| Crystal | Space group | Case | Functional | Remark | Result |
|---|---|---|---|---|---|
| clean Cu(111) surface | - | C atom (bonded to H, 2 C and Mg; one of 4 alike) of intact adsorbed MgCp2, adsorbed at a surface density of 1.14 × 10¹⁴ per cm² | r²SCAN on r²SCAN+rVV10 geometries | partly dissociated, with a bond stretched by over 18%; at best metastable, as a reacted form is lower | Bader charge on C in the ground state -0.21 e; Bader charge of C with the core hole (hole charge included) -1.33 e; adsorbate Bader electron gain in the core-hole state (overstates charge transfer) 0.58 |
| monoclinic HfO2 | P21/c | La on Hf's site next to a vacancy of O, on the O site with 3 Hf neighbours at a mean 2.08 Å, net spin 0 μB at charge +1 and 1 μB at charge 0 | HSE06 hybrid DFT | - | trap level E$_t$ − E$_v$ (+1/0) 3.96 eV; trap depth E$_c$ − E$_t$ (+1/0) 1.76 eV |